formula; space group; case; functional; result
Li2TaO3; Pc; -; DFT (r2SCAN); volume 9.3 Å³/atom
dinickel trioxide; Fdd2, #43; -; hybrid DFT (HSE06); net moment 0.40 μB/atom
GaInV6; Pm-3, #200; (210) slab; DFT (r2SCAN); surface energy 2.10 J/m2
wurtzite beryllium telluride; -; (11-20) slab; DFT (r2SCAN); ionization energy 5.51 eV
CrCuSrF6; P-1, #2; -; r2SCAN+U; calculated band gap 1.73 eV
NiAs-type magnesium telluride; -; (21-30) slab; r2SCAN+rVV10; surface energy 0.60 J/m2
CdNa2OF2; P4/nmm, #129; -; r2SCAN+rVV10; net moment 0.00 μB/atom
Rh13La8C6; P1, #1; without spin polarization; DFT (r2SCAN); energy of formation -0.43 eV/atom
Fe2Mn9Li4GeO16; P-4m2, #115; -; r2SCAN+U; bulk modulus 94 GPa
AgMn5As2; Amm2, #38; -; r2SCAN+rVV10; "largest atomic moment 4.15 μB; magnetisation 0.00 T; size of the spin polarisation at Fermi level 0.00 %"
VSb2Se7; P-1, #2; -; r2SCAN+rVV10; "largest atomic moment 1.18 μB; magnetisation 0.00 T; lead of parallel spins over the best other order -115 meV per magnetic atom"
R-niobia; C2/m, #12; (311) slab; DFT (r2SCAN); surface energy 0.61 J/m2